| Crystal | Symmetry | System | Theory | E_form (mid-gap Fermi level, growth conditions favoring the defect) [eV] |
|---|---|---|---|---|
| Ti9SnO20 | C2/m | Ta atom occupying a Ti lattice site (Ta_Ti) | the study of a defect (r2SCAN, against HSE06's band edges, with one trapped carrier's self-interaction removed) | -0.96 |